Calculated properties

PBEsol predicts that PtSnO4 [#65] (-0.75% biaxial strain in the (100) plane) has an energy relative to the unstrained structure of 2.296 meV per atom and an average in-plane stress (tensile positive) of -4.387 GPa.
SevenNet-0 (machine-learned potential) gives PtPdTa6 [#200] (-1.6% uniaxial strain along [111]) an energy relative to the unstrained structure of 0.970 meV per atom and a uniaxial tensile stress (negative in compression) of -1.094 GPa.
CHGNet 0.3.0 (machine-learned potential) predicts that Al5Ni2Hf [#139] (-4.5% biaxial strain in the (001) plane) has an energy relative to the unstrained structure of 17.67 meV per atom and an average in-plane stress (tensile positive) of -5.347 GPa.
MACE-MPA-0 (machine-learned potential) gives FeYB [#129] (+1% biaxial strain in the (001) plane) an energy relative to the unstrained structure of 1.331 meV per atom and an average in-plane stress (tensile positive) of 1.342 GPa.
PBEsol gives Cs2InBiI6 [Fm-3m] (+3% biaxial strain in the (111) plane) an energy relative to the unstrained structure of 3.579 meV per atom and an average in-plane stress (tensile positive) of 0.414 GPa.
SevenNet-l3i5 (machine-learned potential) predicts that GaHg2PtGd4 [#47] (-1.5% uniaxial strain along [010]) has an energy relative to the unstrained structure of 0.583 meV per atom and a uniaxial tensile stress (negative in compression) of -0.498 GPa.
PET-OMAD-S+D3(BJ) (machine-learned potential) gives As2Se3 [C2/m] (-2% uniaxial strain along [010]) an energy relative to the unstrained structure of 1.565 meV per atom and a uniaxial tensile stress (negative in compression) of -1.148 GPa.
r²SCAN+D3(BJ) predicts that CS2 [#136] (+1.5% biaxial strain in the (001) plane) has an energy relative to the unstrained structure of 0.164 meV per atom and an average in-plane stress (tensile positive) of 0.066 GPa.
PET-OMat-S (machine-learned potential) gives Ag5Ca4Sr [#123] (-0.5% biaxial strain in the (001) plane) an energy relative to the unstrained structure of 0.179 meV per atom and an average in-plane stress (tensile positive) of -0.215 GPa.
PBEsol gives chalcopyrite AlAgS2 [#122] (+2% biaxial strain in the (100) plane, other dimensions held) an energy relative to the unstrained structure of 7.293 meV per atom and an average in-plane stress (tensile positive) of 2.880 GPa.
SevenNet-0 (machine-learned potential) predicts that LiSc2Mg2 [#139] (+3% biaxial strain in the (100) plane, other dimensions held) has an energy relative to the unstrained structure of 12.22 meV per atom and an average in-plane stress (tensile positive) of 2.769 GPa.
PBEsol predicts that In3GaTeS3 [Pm] (+1% biaxial strain in the (001) plane) has an energy relative to the unstrained structure of 0.830 meV per atom and an average in-plane stress (tensile positive) of 0.603 GPa.
WC predicts that Au2Sr2PAs [#187] (-1.2% uniaxial strain along [11-20]) has an energy relative to the unstrained structure of 1.398 meV per atom and a uniaxial tensile stress (negative in compression) of -1.543 GPa.
MACE-MPA-0 (machine-learned potential) predicts that WC-type TaN (-3.6% biaxial strain in the (10-10) plane, other dimensions held) has an energy relative to the unstrained structure of 97.78 meV per atom and an average in-plane stress (tensile positive) of -44.34 GPa.
TM gives orthorhombic tridymite (SiO2) [#20] (+1.6% biaxial strain in the (010) plane) an energy relative to the unstrained structure of 0.330 meV per atom and an average in-plane stress (tensile positive) of 0.613 GPa.
PBEsol predicts that Cu6Pd2AuPt3 [#107] (+1.5% biaxial strain in the (100) plane) has an energy relative to the unstrained structure of 3.749 meV per atom and an average in-plane stress (tensile positive) of 2.891 GPa.
N12 predicts that Ge2Sn4Se5Te [#156] (+4.5% shear strain between [1-100] and [11-20]) has an energy relative to the unstrained structure of 4.668 meV per atom and a tangential stress of 1.230 GPa.
WC gives MgBa2S2Br2 [#139] (+3.6% biaxial strain in the (001) plane, other dimensions held) an energy relative to the unstrained structure of 22.29 meV per atom and an average in-plane stress (tensile positive) of 3.162 GPa.
PET-OMAD-S (machine-learned potential) predicts that Hf2O3 [#12] (-1.5% uniaxial strain along [010]) has an energy relative to the unstrained structure of 2.048 meV per atom and a uniaxial tensile stress (negative in compression) of -3.429 GPa.
GAM gives PbSn4Se5 [C2/m] (-1.2% biaxial strain in the (001) plane) an energy relative to the unstrained structure of 2.344 meV per atom and an average in-plane stress (tensile positive) of -0.976 GPa.
MACE-MPA-0 (machine-learned potential) gives TiTa4Hf3Si4 [#38] (+2% biaxial strain in the (001) plane) an energy relative to the unstrained structure of 12.89 meV per atom and an average in-plane stress (tensile positive) of 5.899 GPa.
GAM predicts that Ca3SiO [Imma] (-1.5% biaxial strain in the (010) plane) has an energy relative to the unstrained structure of 4.502 meV per atom and an average in-plane stress (tensile positive) of -2.123 GPa.
r2SCAN gives ZnMgO2 [#12] (-1.5% biaxial strain in the (001) plane) an energy relative to the unstrained structure of 5.269 meV per atom and an average in-plane stress (tensile positive) of -5.878 GPa.
r2SCAN gives Cd2Sn2PSb3 [C2] (-2.4% biaxial strain in the (001) plane) an energy relative to the unstrained structure of 9.407 meV per atom and an average in-plane stress (tensile positive) of -1.899 GPa.